Computed values

Task: estimate the r²SCAN result for Cd2Be2S3Se in No. 160 (uniaxial strain ∥ [1-100]: -1.5%).
Answer: ⟨ε⊥⟩ 0.437 %

Task: estimate the GGA-PBEsol result for AlAsO4 (aluminum arsenate) in No. 65.
Answer: formation energy -2.05 eV per atom
In the lab, AlAsO4 (P3121) shows a formation enthalpy of -1431.1 kJ/mol (298.15 K).